Simulation summary

Compound	System	Functional	Remark	Result
BaTiO3 perovskite	coherent (001) epilayer on SrRuO3 substrate, SG P4mm	r2SCAN+rVV10	not checked against measurements	strain energy relative to the unstrained cell 33.3 meV per formula unit; ½(σ_11 + σ_22) in the film plane (positive when tensile) -4.5 GPa; externally imposed biaxial lattice strain (tension taken as positive) -2.40 %
cleavage of the AlF2–O bond in gas-phase AlOF2	-	r2SCAN-D4//ωB97X-D3(BJ)	not checked against measurements	bond dissociation energy (BDE) at 0 K 4.56 eV
gaseous SbH2(SiH3)	name: dihydrido(silyl)antimony	CCSD(T)//ωB97X-D3(BJ)	not checked against measurements; the ion is at best metastable	AEA -0.13 eV; vertical detachment energy (VDE) of the anion 0.80 eV
an extra Ga atom in organosilicate glass (SiCOH) with one methyl group to three Si	charge +2, mean over cells' lowest sites	r2SCAN	the glass is a bond-switching model	Bader charge on the Ga atom 1.43 e; total spin moment M_tot 1 μ_B